First-principles data

Crystal; Space group; Case; Functional; out-of-plane displacement of outer sulfur atoms (positive away from the slab centre) [Å]
Bi3InS6(110) surface; Cmc2_1, No. 36; S termination above Bi; r2SCAN+rVV10; 0.13